SrGaF6 in R-3m was studied in r2SCAN, where its average Bader volume per Sr atom equals 16.2 Å³, its average Bader volume per Ga atom equals 6.4 Å³ and its average Bader volume per F atom equals 13.1 Å³.